Calculated properties

The (100) surface of AgCuHgSiS4 [I-4] (8.3 Å film) was studied in PET-MAD-S 1.6 (machine-learned potential), where its surface energy equals 0.67 J/m².